compound, space group, system, functional, "shortest Ir–N bond length, q = +3 [Å]", "distance of the Ir atom from the lattice site, charge +3 [Å]", "shortest Ir–N bond length, q = +2 [Å]", "distance of the Ir atom from the lattice site, charge +2 [Å]", "shortest Ir–N bond length, q = +1 [Å]", "distance of the Ir atom from the lattice site, charge +1 [Å]"
ScAl7N8, Cm, "Ir on Al's site, an ordered alloy, on the 2a site with 4 N neighbours at a mean 1.91 Å", r2SCAN, 1.89, 0.29, 1.90, 0.35, 1.99, 0.36